{"formula": "C20H28I2O4", "sg": "#14", "xc": "rVV10", "remark": "without LO-TO splitting", "highest phonon wavenumber at q = 0 (without LO–TO splitting) [cm⁻¹]": 3120}
{"formula": "Ni3CuAl4", "sg": "#10", "xc": "MACE-MPA-0 (machine-learned potential)", "remark": "without LO-TO splitting", "highest phonon wavenumber at q = 0 (without LO–TO splitting) [cm⁻¹]": 350}
{"formula": "FeCoPt6", "sg": "#139", "xc": "SevenNet-0 (machine-learned potential)", "remark": "without LO-TO splitting", "highest phonon wavenumber at q = 0 (without LO–TO splitting) [cm⁻¹]": 224}
{"formula": "Ni2AgCu2Al5", "sg": "#12", "xc": "SevenNet-0 (machine-learned potential)", "remark": "without LO-TO splitting", "highest phonon wavenumber at q = 0 (without LO–TO splitting) [cm⁻¹]": 357}
{"formula": "Rb2KCu3P2", "sg": "#166", "xc": "GGA-PBEsol", "remark": "without LO-TO splitting", "highest phonon wavenumber at q = 0 (without LO–TO splitting) [cm⁻¹]": 369}
{"formula": "Cr5Al2CN2", "sg": "#166", "xc": "MACE-MPA-0 (machine-learned potential)", "remark": "not the ground state; without LO-TO splitting", "highest phonon wavenumber at q = 0 (without LO–TO splitting) [cm⁻¹]": 529}
{"formula": "TiMnFe2", "sg": "#123", "xc": "GGA-PBEsol", "remark": "without LO-TO splitting", "highest phonon wavenumber at q = 0 (without LO–TO splitting) [cm⁻¹]": 314}
{"formula": "CaRhO6Br", "sg": "#149", "xc": "HSE06", "remark": "without LO-TO splitting", "highest phonon wavenumber at q = 0 (without LO–TO splitting) [cm⁻¹]": 714}